Relaxed structures from a DFT study of HCOOH adsorbed on Rh(111) precovered with 1.3 (Cp) per nm²

They can include metastable forms and reference structures, such as a clean host or a free molecule. Learned potentials proposed many of the starting structures, and made any amorphous part.

A slab (C11H12O2Rh100), relaxed in rev-vdW-DF2 with the first 50 atoms held:
125
Lattice="13.4753 0 0 -6.7377 11.67 0 0 0 25" pbc="T T F"
Rh 0 1.556 6
Rh 2.695 1.556 6
Rh 5.39 1.556 6
Rh 8.085 1.556 6
Rh 10.78 1.556 6
Rh -1.347 3.89 6
Rh 1.348 3.89 6
Rh 4.043 3.89 6
Rh 6.738 3.89 6
Rh 9.433 3.89 6
Rh -2.695 6.224 6
Rh 0 6.224 6
Rh 2.695 6.224 6
Rh 5.39 6.224 6
Rh 8.085 6.224 6
Rh -4.043 8.558 6
Rh -1.347 8.558 6
Rh 1.348 8.558 6
Rh 4.043 8.558 6
Rh 6.738 8.558 6
Rh -5.39 10.892 6
Rh -2.695 10.892 6
Rh 0 10.892 6
Rh 2.695 10.892 6
Rh 5.39 10.892 6
Rh 1.348 0.778 8.2
Rh 4.043 0.778 8.2
Rh 6.738 0.778 8.2
Rh 9.433 0.778 8.2
Rh 12.128 0.778 8.2
Rh 0 3.112 8.2
Rh 2.695 3.112 8.2
Rh 5.39 3.112 8.2
Rh 8.085 3.112 8.2
Rh 10.78 3.112 8.2
Rh -1.347 5.446 8.2
Rh 1.348 5.446 8.2
Rh 4.043 5.446 8.2
Rh 6.738 5.446 8.2
Rh 9.433 5.446 8.2
Rh -2.695 7.78 8.2
Rh 0 7.78 8.2
Rh 2.695 7.78 8.2
Rh 5.39 7.78 8.2
Rh 8.085 7.78 8.2
Rh -4.043 10.114 8.2
Rh -1.347 10.114 8.2
Rh 1.348 10.114 8.2
Rh 4.043 10.114 8.2
Rh 6.738 10.114 8.2
Rh 4.048 11.668 10.346
Rh 2.713 0.005 10.381
Rh -1.342 2.337 10.351
Rh 1.353 2.346 10.375
Rh 4.038 2.347 10.374
Rh 6.73 2.331 10.354
Rh 9.432 2.334 10.352
Rh -2.69 4.68 10.361
Rh 0.016 4.663 10.377
Rh 2.696 4.669 10.375
Rh 5.375 4.663 10.376
Rh 8.084 4.671 10.355
Rh -4.039 7.013 10.365
Rh -1.34 7.013 10.383
Rh 1.354 6.993 10.362
Rh 4.033 7.001 10.392
Rh 6.731 6.999 10.354
Rh -5.379 9.332 10.361
Rh -2.692 9.336 10.374
Rh -0.012 9.326 10.379
Rh 2.7 9.322 10.381
Rh 5.385 9.329 10.374
Rh -6.726 11.668 10.358
Rh -1.362 11.664 10.378
Rh 1.336 11.66 10.357
Rh -0.027 1.548 12.521
Rh 2.691 1.54 12.509
Rh 5.411 1.568 12.518
Rh 8.093 1.559 12.523
Rh 10.774 1.556 12.524
Rh -1.366 3.871 12.523
Rh 6.757 3.883 12.523
Rh 9.431 3.885 12.526
Rh -2.703 6.185 12.516
Rh -0.017 6.227 12.512
Rh 5.43 6.231 12.508
Rh 8.085 6.214 12.525
Rh 1.348 8.558 12.518
Rh 6.746 8.556 12.512
Rh -5.42 10.906 12.512
Rh 0.028 10.915 12.513
Rh 2.696 10.919 12.515
Rh 5.392 10.911 12.518
Rh 2.68 6.232 12.6
Rh -4.063 8.55 12.599
Rh 4.051 8.578 12.633
Rh 1.325 3.873 12.697
Rh 4.065 3.891 12.693
Rh -1.34 8.544 12.699
Rh -2.697 10.907 12.701
H 2.269 9.736 14.466
C 2.646 5.65 14.636
C -3.592 8.839 14.639
C 1.98 3.374 14.726
C 3.457 3.421 14.728
C 1.494 4.726 14.7
C 3.855 4.802 14.695
C -2.244 8.241 14.7
C -1.263 9.289 14.74
C -3.391 10.302 14.702
C -1.981 10.581 14.737
O 4.317 8.534 14.81
H 1.42 2.525 15.121
H 4.067 2.613 15.136
H 0.518 5.032 15.082
H 4.813 5.174 15.062
H -2.074 7.225 15.062
H -4.162 10.98 15.072
H -1.535 11.491 15.141
H 2.611 6.591 15.193
H -4.426 8.374 15.176
H -0.261 9.184 15.157
O 2.451 9.656 15.483
C 3.582 9.023 15.674
H 3.852 8.946 16.741

A slab (C11H12O2Rh100), relaxed in rev-vdW-DF2 with the first 50 atoms held:
125
Lattice="13.4753 0 0 -6.7377 11.67 0 0 0 25" pbc="T T F"
Rh 0 1.556 6
Rh 2.695 1.556 6
Rh 5.39 1.556 6
Rh 8.085 1.556 6
Rh 10.78 1.556 6
Rh -1.347 3.89 6
Rh 1.348 3.89 6
Rh 4.043 3.89 6
Rh 6.738 3.89 6
Rh 9.433 3.89 6
Rh -2.695 6.224 6
Rh 0 6.224 6
Rh 2.695 6.224 6
Rh 5.39 6.224 6
Rh 8.085 6.224 6
Rh -4.043 8.558 6
Rh -1.347 8.558 6
Rh 1.348 8.558 6
Rh 4.043 8.558 6
Rh 6.738 8.558 6
Rh -5.39 10.892 6
Rh -2.695 10.892 6
Rh 0 10.892 6
Rh 2.695 10.892 6
Rh 5.39 10.892 6
Rh 1.348 0.778 8.2
Rh 4.043 0.778 8.2
Rh 6.738 0.778 8.2
Rh 9.433 0.778 8.2
Rh 12.128 0.778 8.2
Rh 0 3.112 8.2
Rh 2.695 3.112 8.2
Rh 5.39 3.112 8.2
Rh 8.085 3.112 8.2
Rh 10.78 3.112 8.2
Rh -1.347 5.446 8.2
Rh 1.348 5.446 8.2
Rh 4.043 5.446 8.2
Rh 6.738 5.446 8.2
Rh 9.433 5.446 8.2
Rh -2.695 7.78 8.2
Rh 0 7.78 8.2
Rh 2.695 7.78 8.2
Rh 5.39 7.78 8.2
Rh 8.085 7.78 8.2
Rh -4.043 10.114 8.2
Rh -1.347 10.114 8.2
Rh 1.348 10.114 8.2
Rh 4.043 10.114 8.2
Rh 6.738 10.114 8.2
Rh 2.7 0 10.349
Rh 13.473 0 10.348
Rh 5.393 0.014 10.378
Rh 8.079 0.012 10.373
Rh -1.349 2.337 10.357
Rh 1.353 2.345 10.359
Rh 4.057 2.328 10.376
Rh 6.738 2.332 10.374
Rh 9.418 2.326 10.379
Rh 0.004 4.679 10.368
Rh 2.703 4.679 10.383
Rh 5.396 4.661 10.362
Rh 8.077 4.66 10.367
Rh 10.775 4.665 10.358
Rh -1.335 6.999 10.365
Rh 1.349 7.002 10.373
Rh 4.031 6.993 10.373
Rh 6.733 7.003 10.372
Rh 9.433 6.996 10.353
Rh -2.685 9.337 10.357
Rh 0.016 9.34 10.381
Rh 2.682 9.331 10.375
Rh 5.387 9.325 10.375
Rh 8.073 9.328 10.383
Rh 4.036 11.666 10.353
Rh 2.68 1.536 12.524
Rh 10.801 1.55 12.524
Rh -0.001 1.552 12.529
Rh -1.349 3.883 12.528
Rh 1.341 3.853 12.515
Rh 4.028 3.891 12.51
Rh 9.465 3.908 12.514
Rh -2.698 6.222 12.525
Rh 5.399 6.212 12.508
Rh 8.099 6.226 12.52
Rh -4.028 8.553 12.521
Rh -1.38 8.571 12.514
Rh 4.059 8.577 12.502
Rh -5.39 10.908 12.521
Rh -2.718 10.885 12.526
Rh -0.003 10.877 12.509
Rh 2.715 10.906 12.516
Rh 5.394 10.909 12.518
Rh 6.744 3.909 12.602
Rh -0.017 6.212 12.606
Rh 6.742 8.561 12.632
Rh 5.371 1.549 12.7
Rh 8.107 1.557 12.697
Rh 2.704 6.21 12.692
Rh 1.343 8.574 12.695
H -4.915 9.594 14.511
C 6.746 3.341 14.64
C 0.494 6.496 14.644
C 5.998 1.088 14.734
C 7.476 1.084 14.733
C 7.923 2.449 14.701
C 5.563 2.458 14.701
C 1.858 5.928 14.701
C 2.815 7 14.725
C 0.663 7.962 14.7
C 2.066 8.275 14.726
O 6.48 8.418 14.806
H 5.41 0.263 15.138
H 8.058 0.254 15.137
H 4.594 2.799 15.071
H 8.893 2.785 15.07
H 2.053 4.92 15.073
H 3.831 6.924 15.116
H -0.123 8.624 15.071
H 2.492 9.196 15.127
H 6.751 4.293 15.183
H -0.325 6.014 15.188
O -5.11 9.485 15.516
C 7.236 8.849 15.683
H 6.982 8.712 16.748

A slab (C11H12O2Rh100), relaxed in rev-vdW-DF2 with the first 50 atoms held:
125
Lattice="13.4753 0 0 -6.7377 11.67 0 0 0 25" pbc="T T F"
Rh 0 1.556 6
Rh 2.695 1.556 6
Rh 5.39 1.556 6
Rh 8.085 1.556 6
Rh 10.78 1.556 6
Rh -1.347 3.89 6
Rh 1.348 3.89 6
Rh 4.043 3.89 6
Rh 6.738 3.89 6
Rh 9.433 3.89 6
Rh -2.695 6.224 6
Rh 0 6.224 6
Rh 2.695 6.224 6
Rh 5.39 6.224 6
Rh 8.085 6.224 6
Rh -4.043 8.558 6
Rh -1.347 8.558 6
Rh 1.348 8.558 6
Rh 4.043 8.558 6
Rh 6.738 8.558 6
Rh -5.39 10.892 6
Rh -2.695 10.892 6
Rh 0 10.892 6
Rh 2.695 10.892 6
Rh 5.39 10.892 6
Rh 1.348 0.778 8.2
Rh 4.043 0.778 8.2
Rh 6.738 0.778 8.2
Rh 9.433 0.778 8.2
Rh 12.128 0.778 8.2
Rh 0 3.112 8.2
Rh 2.695 3.112 8.2
Rh 5.39 3.112 8.2
Rh 8.085 3.112 8.2
Rh 10.78 3.112 8.2
Rh -1.347 5.446 8.2
Rh 1.348 5.446 8.2
Rh 4.043 5.446 8.2
Rh 6.738 5.446 8.2
Rh 9.433 5.446 8.2
Rh -2.695 7.78 8.2
Rh 0 7.78 8.2
Rh 2.695 7.78 8.2
Rh 5.39 7.78 8.2
Rh 8.085 7.78 8.2
Rh -4.043 10.114 8.2
Rh -1.347 10.114 8.2
Rh 1.348 10.114 8.2
Rh 4.043 10.114 8.2
Rh 6.738 10.114 8.2
Rh 1.342 6.998 10.349
Rh 0.006 0.009 10.382
Rh 10.788 0.011 10.36
Rh -1.344 2.334 10.374
Rh 1.333 2.324 10.378
Rh 4.038 2.327 10.354
Rh 6.739 2.328 10.358
Rh 9.446 2.331 10.364
Rh -2.679 4.67 10.38
Rh -0.016 4.661 10.378
Rh 2.685 4.663 10.357
Rh 5.391 4.669 10.351
Rh 8.098 4.666 10.36
Rh -4.036 7.01 10.367
Rh -1.349 7.014 10.376
Rh 4.042 7.014 10.373
Rh 6.743 7.006 10.35
Rh -5.38 9.337 10.364
Rh -2.693 9.336 10.375
Rh -0.014 9.331 10.376
Rh 2.704 9.333 10.382
Rh 5.387 9.345 10.378
Rh -4.031 11.663 10.373
Rh -1.362 11.658 10.378
Rh 1.341 11.663 10.355
Rh 2.716 1.571 12.517
Rh 5.393 1.583 12.526
Rh 8.079 1.556 12.523
Rh 1.381 3.911 12.513
Rh 4.051 3.896 12.524
Rh 6.736 3.892 12.526
Rh 9.402 3.904 12.514
Rh -2.697 6.208 12.512
Rh 0.018 6.238 12.522
Rh 2.694 6.215 12.519
Rh 5.397 6.21 12.513
Rh 8.072 6.219 12.524
Rh 1.352 8.545 12.517
Rh 6.744 8.544 12.513
Rh -5.4 10.899 12.508
Rh 0.027 10.914 12.51
Rh 2.687 10.906 12.521
Rh 5.392 10.872 12.51
Rh 10.761 1.547 12.602
Rh -4.062 8.547 12.605
Rh 4.045 8.553 12.636
Rh 0.011 1.549 12.698
Rh -1.35 3.905 12.7
Rh -1.334 8.55 12.703
Rh -2.693 10.913 12.699
H 2.255 9.689 14.467
C 11.253 1.818 14.642
C -3.581 8.838 14.642
C 12.615 1.247 14.7
C 0.098 2.317 14.733
C 11.424 3.284 14.702
C -0.648 3.594 14.735
C -2.223 8.257 14.704
C -1.256 9.319 14.741
C -3.397 10.303 14.7
C -1.991 10.601 14.737
O 4.266 8.429 14.804
H 12.809 0.237 15.066
H 1.109 2.236 15.136
H 10.638 3.947 15.068
H -0.222 4.513 15.139
H -2.038 7.247 15.074
H -4.175 10.974 15.069
H -1.562 11.52 15.14
H 10.429 1.338 15.182
H -4.407 8.364 15.183
H -0.253 9.225 15.158
O 2.404 9.554 15.483
C 3.507 8.869 15.67
H 3.727 8.7 16.738

A slab (C11H12O2Rh100), relaxed in rev-vdW-DF2 with the first 50 atoms held:
125
Lattice="13.4753 0 0 -6.7377 11.67 0 0 0 25" pbc="T T F"
Rh 0 1.556 6
Rh 2.695 1.556 6
Rh 5.39 1.556 6
Rh 8.085 1.556 6
Rh 10.78 1.556 6
Rh -1.347 3.89 6
Rh 1.348 3.89 6
Rh 4.043 3.89 6
Rh 6.738 3.89 6
Rh 9.433 3.89 6
Rh -2.695 6.224 6
Rh 0 6.224 6
Rh 2.695 6.224 6
Rh 5.39 6.224 6
Rh 8.085 6.224 6
Rh -4.043 8.558 6
Rh -1.347 8.558 6
Rh 1.348 8.558 6
Rh 4.043 8.558 6
Rh 6.738 8.558 6
Rh -5.39 10.892 6
Rh -2.695 10.892 6
Rh 0 10.892 6
Rh 2.695 10.892 6
Rh 5.39 10.892 6
Rh 1.348 0.778 8.2
Rh 4.043 0.778 8.2
Rh 6.738 0.778 8.2
Rh 9.433 0.778 8.2
Rh 12.128 0.778 8.2
Rh 0 3.112 8.2
Rh 2.695 3.112 8.2
Rh 5.39 3.112 8.2
Rh 8.085 3.112 8.2
Rh 10.78 3.112 8.2
Rh -1.347 5.446 8.2
Rh 1.348 5.446 8.2
Rh 4.043 5.446 8.2
Rh 6.738 5.446 8.2
Rh 9.433 5.446 8.2
Rh -2.695 7.78 8.2
Rh 0 7.78 8.2
Rh 2.695 7.78 8.2
Rh 5.39 7.78 8.2
Rh 8.085 7.78 8.2
Rh -4.043 10.114 8.2
Rh -1.347 10.114 8.2
Rh 1.348 10.114 8.2
Rh 4.043 10.114 8.2
Rh 6.738 10.114 8.2
Rh 10.786 -0.001 10.348
Rh 0.005 -0.001 10.354
Rh 2.698 0.009 10.357
Rh 5.387 0 10.357
Rh -1.344 2.341 10.353
Rh 6.736 2.34 10.354
Rh 9.433 2.346 10.357
Rh 1.351 2.352 10.373
Rh 4.041 2.352 10.376
Rh -2.691 4.686 10.382
Rh 0.013 4.663 10.375
Rh 2.697 4.67 10.376
Rh 5.379 4.666 10.373
Rh 8.085 4.679 10.367
Rh -4.04 7 10.374
Rh -1.354 6.993 10.379
Rh 1.355 6.989 10.364
Rh 4.037 7.002 10.393
Rh 6.739 6.993 10.367
Rh -5.377 9.325 10.37
Rh -2.709 9.325 10.374
Rh -0.006 9.326 10.36
Rh 2.708 9.323 10.379
Rh 5.392 9.324 10.376
Rh 1.347 11.668 10.35
Rh -0.021 1.542 12.522
Rh 2.693 1.523 12.51
Rh 5.41 1.543 12.521
Rh 8.087 1.548 12.524
Rh 10.777 1.547 12.526
Rh -1.353 3.867 12.52
Rh 6.745 3.873 12.522
Rh 9.431 3.852 12.516
Rh -0.012 6.23 12.507
Rh 5.418 6.224 12.507
Rh -1.318 8.583 12.511
Rh 1.336 8.568 12.523
Rh 6.728 8.58 12.502
Rh -5.389 10.907 12.521
Rh -2.691 10.911 12.524
Rh 0.002 10.898 12.527
Rh 2.69 10.914 12.515
Rh 5.394 10.912 12.518
Rh 2.68 6.234 12.606
Rh 8.074 6.21 12.605
Rh 4.045 8.58 12.632
Rh 1.328 3.872 12.693
Rh 4.061 3.882 12.691
Rh -2.689 6.21 12.698
Rh -4.046 8.579 12.693
H 2.225 9.669 14.508
C 2.655 5.643 14.639
C 8.564 6.496 14.641
C 1.974 3.37 14.723
C 3.452 3.407 14.724
C 1.498 4.726 14.7
C 3.857 4.786 14.695
C 9.929 5.93 14.704
C -2.595 7.006 14.732
C 8.728 7.963 14.697
C -3.345 8.279 14.73
O 4.339 8.549 14.806
H 1.411 2.523 15.116
H 4.055 2.592 15.125
H 10.127 4.923 15.077
H 0.524 5.037 15.083
H 4.817 5.151 15.065
H -1.583 6.932 15.134
H 7.94 8.626 15.059
H -2.927 9.203 15.131
H 7.747 6.014 15.189
H 2.626 6.582 15.199
O 2.455 9.622 15.512
C 3.61 9.031 15.679
H 3.91 8.984 16.74
